Task: estimate the HSE result for the (100) surface of Cu3SbTe4 (I-42m) (6.0 Å film) (remark: doubtful).
Answer: work function 5.29 eV

Q: What does r²SCAN give for FeLa₂MgO₆ (R-3) (remark: doubtful)?
A: The density of states within about 0.4 eV of the Fermi level is 0.231 states/eV per atom and the spin polarisation near the Fermi level is 93.80 %.